Calculated properties

AlInO2 (space group I4mm, no. 107) / DFT-PBEsol / incompressibility: 110 GPa